{"compound": "F_O in the Ti3AlC(001)/m-HfO2(001)/Ti3AlC(001) stack", "system": "2.7 Å from the outermost electrode layer at interface 1, site with 2 Hf + 1 Ti nearest neighbours, areal density 7.5×10¹³ cm⁻²", "method": "HSE", "remark": "one site in one model; the defect moves or rebonds away from this site; run without spin; not checked against measurements", "formation energy at the metal gate Fermi level, chemical potentials from F2 and O2 molecules [eV]": 0.69}
{"compound": "H_O substitution in the Mo(110)/amorphous SiO2/Mo(110) sandwich containing 1.8 extra O per nm²", "system": "site in the amorphous SiO2 film with 2 Si bonds, 9.2 Å from the electrode's outermost plane at interface 1, 8.9×10¹³ cm⁻²", "method": "HSE", "remark": "one site in one model; includes a wider rearrangement of the stack; not checked against measurements", "formation energy at the metal gate Fermi level, chemical potentials from H2 and O2 molecules [eV]": 6.42}
{"compound": "W vacancy in a stack of orthorhombic Hf0.5Zr0.5O2 between W(001) electrodes with 6.0 more O per nm²", "system": "at interface 1, in the electrode monolayer next to the oxide, with 2 O–defect and 6 W–defect bonds, 7.5×10¹³ cm⁻²", "method": "r²SCAN", "remark": "one site in one model; includes another atom's leaving its site; includes a wider rearrangement of the stack; not checked against measurements", "formation energy at the electrode's Fermi level (against bcc W) [eV]": 1.23}
{"compound": "interstitial oxygen in a monoclinic ZrO2(010) stack between TiN(001) electrodes, enriched by 5.5 O per nm²", "system": "separation of 1.8 Å from the electrode's top atomic plane facing interface 2, areal concentration 9.2×10¹³ cm⁻²", "method": "r²SCAN", "remark": "one site in one model; the defect moves or rebonds away from this site; includes a wider rearrangement of the stack; not checked against measurements", "ΔE_f at the gate-electrode Fermi level, O2 molecules as reference [eV]": -1.87}
{"compound": "N_O in the Ru(0001)/a-Al2O3/Ru(0001) stack", "system": "site in the amorphous Al2O3 film with 3 Al bonds, 8.4 Å from the electrode's outermost plane at interface 1, 10.5×10¹³ cm⁻²", "method": "r²SCAN", "remark": "one site in one model; includes a wider rearrangement of the stack; a lone defect's would differ; not checked against measurements", "formation energy at the metal gate Fermi level, chemical potentials from N2 and O2 molecules [eV]": 3.37}
{"compound": "vacant O site in a stack of non-crystalline HfO2 between TaN(001) contacts with 4.8×10¹⁴ more O atoms per cm²", "system": "2.0 Å from the outermost electrode layer at interface 2, site with 2 Hf + 1 Ta nearest neighbours, areal density 8.0×10¹³ cm⁻²", "method": "HSE", "remark": "one site in one model; the defect moves or rebonds away from this site; not checked against measurements", "ΔE_f at the gate-electrode Fermi level, O2 molecules as reference [eV]": 4.77, "energy cost of moving oxygen from this site into an existing nitrogen vacancy in the electrode (negative when favourable) [eV]": 3.22, "O transfer energy from this site to the nearer interface (negative = favourable) [eV]": 2.23}
{"compound": "interstitial N in a stack of monoclinic HfO2(010) between W(110) electrodes with 5.6 more O per nm²", "system": "1.7 Å from the electrode's outer plane at interface 1, 9.4×10¹³ per cm²", "method": "GGA-PBEsol", "remark": "one site in one model; the defect moves or rebonds away from this site; not checked against measurements", "ΔE_f at the gate-electrode Fermi level, N2 molecules as reference [eV]": -1.51}
{"compound": "O on N's site in a stack of amorphous HfO2 between TiN(111) electrodes with 5.2 more O per nm²", "system": "1.1 Å inside the electrode from interface 1, at a site bonded to 6 Ti, 8.6×10¹³ per cm²", "method": "GGA-PBEsol", "remark": "one site in one model; not checked against measurements", "formation energy at the metal gate Fermi level, chemical potentials from O2 and N2 molecules [eV]": -1.17}